Computed values

HSE06 hybrid DFT run on Al8As7Sb (F-43m, No. 216), P at the Sb position, atomically ordered alloy finished: only thermodynamically stable charge state = 0.00 e
HSE06 hybrid DFT run on luzonite AlAs4Ga3, Gd at the Ga position, atomically ordered alloy finished: only thermodynamically stable charge state = 0.00 e
r²SCAN+rVV10 with HSE06 band edges run on BiSbTe3 (P2/m, No. 10), B at the Bi position, atomically ordered alloy (remark: a further charge may be stable; this method missed its lab check) finished: only thermodynamically stable charge state = 0.00 e
DD-RSH-CAM run on clausthalite (lead monoselenide), Be at the Pb position (remark: this method missed its lab check) finished: only thermodynamically stable charge state = 0.00 e